First-principles data

SrZn3In [#107]
functional: SevenNet-l3i5 (machine-learned potential)
ΔHf: -0.26 eV/atom

Li2CsCl3 [Immm]
functional: r2SCAN+SOC
ΔHf: -2.14 eV/atom

Ca2Pt3Cu [#166]
functional: PBEsol
ΔHf: -0.80 eV/atom

YHfCu4 [P4/mmm]
functional: HSE06
remark: doubtful: it includes the strain energy of another functional's geometry
ΔHf: -0.14 eV/atom

NaLa2TaSO5 [#7]
functional: PBEsol
ΔHf: -2.86 eV/atom

Hg4S2SeTe [#12]
functional: PBEsol
ΔHf: -0.07 eV/atom

CsBaP [#129]
functional: r2SCAN
ΔHf: -0.86 eV/atom

Ta2W3Nb2 [#166]
functional: HSE06
ΔHf: -0.04 eV/atom

AuCu2VSe4 [#111]
functional: HSE06
ΔHf: -0.52 eV/atom

GaScN2 [#12]
functional: SevenNet-0 (machine-learned potential)
ΔHf: -1.02 eV/atom

Al5As4Sb [#119]
functional: optB86b-vdW
remark: doubtful: it includes the strain energy of another functional's geometry
ΔHf: -0.40 eV/atom

Mg2TeSe [#129], 2 + 2 superlattice
functional: PET-OMAD-S+D3(BJ) (machine-learned potential)
ΔHf: -1.04 eV/atom

Ag2TlBSe4 [#82]
functional: PBEsol
ΔHf: -0.10 eV/atom

Si7Ge5P16 [#1]
functional: r2SCAN
ΔHf: 0.04 eV/atom

Ga3AlNSb3 [#25]
functional: rev-vdW-DF2
ΔHf: 0.07 eV/atom

W2IrCuAl2 [#22]
functional: LDA
remark: doubtful: it includes the strain energy of another functional's geometry
ΔHf: -0.10 eV/atom